Simulation summary

According to PBEsol on HSE06 bands with spin–orbit coupling, GaBPSb (space group P3m1) has a basal-plane hole mobility at 300 K of 2385 cm²/(V s), a μ_h along c at 300 K of 726.6 cm²/(V s), a 300 K average hole mobility in the plane of the applied strain of 2385 cm²/(V s) and a p-type carrier mobility at 300 K, perpendicular to the plane of applied strain of 726.6 cm²/(V s). At the PBEsol on HSE06 bands with spin–orbit coupling level, rhombohedral Al₄C₃ shows a basal-plane hole mobility at 300 K of 28.39 cm²/(V s), a μ_h along c at 300 K of 10.96 cm²/(V s), a 300 K average hole mobility in the plane of the applied strain of 28.39 cm²/(V s) and a p-type carrier mobility at 300 K, perpendicular to the plane of applied strain of 10.96 cm²/(V s). According to PBEsol on HSE06 bands with spin–orbit coupling, GaAl₂N₃ (space group I4/mmm) has a basal-plane hole mobility at 300 K of 122.2 cm²/(V s), a μ_h along c at 300 K of 166.6 cm²/(V s), a 300 K average hole mobility in the plane of the applied strain of 144.4 cm²/(V s) and a p-type carrier mobility at 300 K, perpendicular to the plane of applied strain of 122.2 cm²/(V s). According to PBEsol on HSE06 bands with spin–orbit coupling, 2H-SiC (space group P63mc) has a basal-plane hole mobility at 300 K of 140.9 cm²/(V s), a μ_h along c at 300 K of 119.8 cm²/(V s), a 300 K average hole mobility in the plane of the applied strain of 130.3 cm²/(V s) and a p-type carrier mobility at 300 K, perpendicular to the plane of applied strain of 140.9 cm²/(V s). Measurements on SiC (4H) find a hole mobility of 120 cm²/(V s) (300 K, bulk). Measurements on SiC (4H, P63mc) find a hole mobility of 120 cm²/(V s) (in the basal plane, 298 K) and a hole mobility of 120 cm²/(V s) (along c, 298 K). According to PBEsol on HSE06 bands with spin–orbit coupling, GaAl₃N₄ (space group P4̄m2) has a basal-plane hole mobility at 300 K of 36.29 cm²/(V s), a μ_h along c at 300 K of 22.71 cm²/(V s), a μ_h along the stress axis at 300 K of 22.71 cm²/(V s) and an average hole mobility perpendicular to the stress at 300 K of 36.29 cm²/(V s). According to PBEsol on HSE06 bands with spin–orbit coupling, wurtzite ZnS has a basal-plane hole mobility at 300 K of 45.98 cm²/(V s), a μ_h along c at 300 K of 30.75 cm²/(V s), a μ_h along the stress axis at 300 K of 30.75 cm²/(V s) and an average hole mobility perpendicular to the stress at 300 K of 45.98 cm²/(V s). Measurements on ZnS (phase not stated) find a hole mobility of 10 cm²/(V s) (300 K, high purity). Measurements on ZnS (β, zincblende, F-43m) find a hole mobility of 10 cm²/(V s). According to PBEsol on HSE06 bands with spin–orbit coupling, BeZnS₂ (space group P4̄m2) (remark: doubtful) has a basal-plane hole mobility at 300 K of 85.93 cm²/(V s), a μ_h along c at 300 K of 90.56 cm²/(V s), a μ_h along the stress axis at 300 K of 90.56 cm²/(V s) and an average hole mobility perpendicular to the stress at 300 K of 85.93 cm²/(V s). At the PBEsol on HSE06 bands with spin–orbit coupling level, wurtzite BN shows a basal-plane hole mobility at 300 K of 552.8 cm²/(V s), a μ_h along c at 300 K of 361.2 cm²/(V s), a 300 K average hole mobility in the plane of the applied strain of 457.0 cm²/(V s) and a p-type carrier mobility at 300 K, perpendicular to the plane of applied strain of 552.8 cm²/(V s). Measurements on BN (cubic, F-43m) find a hole mobility of 500 cm²/(V s) (300 K), a hole mobility of 500 cm²/(V s) (300 K, p-type, acceptor concentration 5e18 cm-3) and a hole mobility of 500 cm²/(V s) (5e+18 carriers per cm³, Hall mobility, p-type).